1. Ca2O6TbU in R3, rhombohedral: r2SCAN+U V/N 15 Å^3/atom
2. Y4PS3 in Pm-3m: r²SCAN ΔH_f -2.2 eV/atom
3. Rh3SiY4 in Pmm2, orthorhombic: r²SCAN worst-axis resistivity scaling figure of merit ρ_0 × λ 81.1 ×10⁻¹⁶ Ω m²
4. Rb2Ca2Si3O9 in Pc: r²SCAN bulk modulus K 64 GPa
5. RhRuY2 in P4/mmm, tetragonal, 99Ru Mössbauer parameters: r²SCAN chemical isomer shift of Ru relative to ruthenium metal -0.18 mm/s, quadrupole coupling eQV_zz at the Ru site 0.15 mm/s, principal EFG component V_zz at the Ru site 1.97 ×10²¹ V/m², η of the EFG at Ru 0.00
6. Y3Si6N11 in P4bm: r²SCAN average Bader charge of Y 2.12 e, average Bader charge of Si 3.19 e, average Bader charge of N -2.32 e
7. Y4AuC2Sb in P-6m2: r²SCAN principal EFG component V_zz at the C site 0.45 ×10²¹ V/m², η of the EFG at C 0.00, principal EFG component V_zz at the Sb site -34.4 ×10²¹ V/m², η of the EFG at Sb 0.00, Sb NQCC (absolute value) 452 MHz, highest ν_NQR(Sb) 136 MHz
8. Na3LuBr6 in P-31c: r2SCAN+rVV10 shifted to the HSE06 gap threshold energy for direct absorption of 1 per micrometer 5.88 eV, theoretical offset of the absorption onset above the band gap 0.04 eV, threshold energy for direct absorption of 10 per micrometer 5.96 eV, α_direct at λ = 589 nm 0.00 per μm, ideal solar cell efficiency for a 0.5 μm thick absorber with direct absorption only 0.0 %
9. CoO6PoSr2 in P21/c, monoclinic: r2SCAN+U E above hull 20 meV per atom, density ρ 6.68 g cm⁻³, E_form (SOC) -1.945 eV/atom
10. Fr3InP2 in Ibam: r2SCAN+rVV10 mean Bader atomic volume of francium 44.6 Å3, mean Bader atomic volume of indium 21.1 Å3, mean Bader atomic volume of phosphorus 39.4 Å3
11. Mn2Na2O6Pd in C2/m, monoclinic: r2SCAN+U shifted to the HSE06 gap refractive index n for 589 nm light polarised at 5° to the c axis 2.05, index of refraction at 589 nm approximately perpendicular to the bc-plane 2.37, b-axis refractive index at 589 nm 2.51
12. Pd2SnY in P21/m, monoclinic: r²SCAN Y 4d electron count per atom (filled states) 2.0, yttrium 4d band centre (filled states only, Fermi level at zero) -2.78 eV, Pd 4d electron count per atom (filled states) 9.3, palladium 4d band centre (filled states only, Fermi level at zero) -3.25 eV, Sn 5s electron count per atom (filled states) 1.3, tin 5s band centre (filled states only, Fermi level at zero) -7.96 eV